Computed values

Ba5Sr4 (I4/mmm, tetragonal), Sr(Ba)⁰ defect (next to 4 Ba and 4 Sr), 27-atom cell, Ba-rich; HSE06 hybrid DFT (remark: doubtful: it includes the strain energy of another functional's geometry); formation energy -0.03 eV
HfPdSi2 (Pmc2_1, orthorhombic); PET-OMAD-S (machine-learned potential) (remark: without LO-TO splitting); highest zone-center phonon 352 cm-1
RhAsSe (P2_13, cubic); SCAN0; calculated band gap 2.47 eV
ScVSb, (001) surface slab, about 13 Å thick (on the ordered crystal's own axes), with Zr for the outermost Sc; DFT (PBEsol); magnetic moment 0.05 μB/atom
ThPt2(001) surface (I4/mmm, tetragonal), 14.3 Å film; PET-MAD-S 1.6 (machine-learned potential); surface energy 1.16 J/m2
NiNb2S6 (C2/m), neutral S vacancy (next to 2 Nb and 1 Ni), 27-atom cell; r²SCAN+rVV10; density of states within about 0.4 eV of the Fermi level 0.250 states/eV per atom
SrGeTeO6(11-20) surface (P312, trigonal), 5.1 Å film; HSE12s; calculated band gap 4.22 eV
TiS2I2 (C2/m, monoclinic), atomically thin sheet, 3 layers; r²SCAN+SOC; electron affinity 5.07 eV